DFT results

PBE gives SiGe in No. 4 (remark: doubtful: it includes the strain energy of another functional's geometry) an energy of mixing from Ge and Si in the P43212 structure of 32.73 meV/atom.